Compound & Symmetry & Case & Theory & Remark & Result & expt. \\
\hline
PtBi & P63/mmc, No. 194 & with the lattice vectors of PtSn & LAK & - & DOS near EF (about ±0.2 eV) 0.387 states/eV per atom; average Fermi velocity 9.917 10⁵ m/s & - \\
Ti4VCN4 & Immm & -1.5% biaxial strain in the (001) plane & DFT (r2SCAN) & - & DOS near EF (about ±0.2 eV) 0.430 states/eV per atom; ΔE vs. the undeformed cell 8.747 meV/atom; half-trace of the in-plane stress tensor (compression negative) -9.999 GPa & - \\
Pd2CuSn & Pmm2, No. 25 & - & DFT-PBEsol & - & DOS near EF (about ±0.2 eV) 0.406 states/eV per atom & - \\
L12 TiPd3 & - & with the lattice vectors of TiZn3 & DFT (r2SCAN) & doubtful & DOS near EF (about ±0.2 eV) 0.312 states/eV per atom & - \\
Pt2BeGe & Fm-3m, No. 225 & - & DFT (r2SCAN) & - & DOS near EF (about ±0.2 eV) 0.446 states/eV per atom; average Fermi velocity 6.935 10⁵ m/s & - \\
SbB3N4 & Pmm2, No. 25 & with the lattice vectors of AlB3N4 & PBE+D3(BJ) & - & DOS near EF (about ±0.2 eV) 0.302 states/eV per atom & - \\
Cu3Cd3P4 & P-43m, No. 215 & - & TPSS & - & DOS near EF (about ±0.2 eV) 0.499 states/eV per atom & - \\
O3-LiMoO2 & - & - & DFT-PBEsol & - & DOS near EF (about ±0.2 eV) 0.248 states/eV per atom; average Fermi velocity 6.752 10⁵ m/s & - \\
IrNiSi2 & Pmm2, No. 25 & - & DFT-PBE & - & DOS near EF (about ±0.2 eV) 0.296 states/eV per atom; average Fermi velocity 5.311 10⁵ m/s & - \\
SnReS3Se & P3m1 & -1.2% uniaxial strain along [0001] & SCAN & - & DOS near EF (about ±0.2 eV) 0.381 states/eV per atom & - \\
L12 MnNi3 & Pm-3m, No. 221 & - & PW91 & - & DOS near EF (about ±0.2 eV) 0.918 states/eV per atom; average Fermi velocity 2.872 10⁵ m/s; spin polarisation in the vicinity of the Fermi level -1.71 %; largest atomic spin magnetic moment 3.234 Bohr magnetons & ordered moment 3.15 μB (for Mn, atomically ordered alloy, approximate value) \\
TiPt3Si4 & Pm & at 6 GPa & DFT-PBE & - & DOS near EF (about ±0.2 eV) 0.564 states/eV per atom & - \\